Crystal	Space group	Case	Functional	Remark	Result
HfTaIn4	P4/mmm	+1% biaxial strain in the (001) plane	MACE-MPA-0 (machine-learned potential)	-	cell volume per atom 22.8 Å³/atom
B2CTe	I-42d	-	mTASK	-	calculated Eg^dir 0.797 eV
monoclinic CdZn₂Te₃ (cadmium zinc telluride)	No. 9	+1.5% (001) biaxial strain, out-of-plane dimension fixed	DD-RSH-CAM	-	calculated Eg^dir 2.062 eV
monoclinic Sn₃As₂P	No. 12	-	rev-vdW-DF2	doubtful: it includes the strain energy of another functional's geometry	formation energy -0.02 eV atom⁻¹